First-principles data

r2SCAN+rVV10 run on TiO2/GeO2 superlattice (rutile phase, (100) stacking), (m, n) = (7, 1) cation layers, stress σ = 0, space group P2/m (remark: not checked against measurements) finished: ECoN(Ge) = 6, maximum Ge displacement from the ideal position = 0.00 Å, maximum O displacement from the ideal position = 0.09 Å
r2SCAN+rVV10 run on antipolar Pbca Hf0.5Zr0.5O2 co-doped with 6.25% Al and 3.12% Ge on the cation sublattice and charge-compensated by 1.56% vacancies on the O sublattice, 0 GPa, Zr15Hf14Al2GeO63 quasirandom supercell, single configuration finished: ECN of Ge = 4.9, mean interatomic distance from Ge to its bonded neighbors = 1.882 Å, ECN of O = 3.3, mean interatomic distance from O to its bonded neighbors = 2.108 Å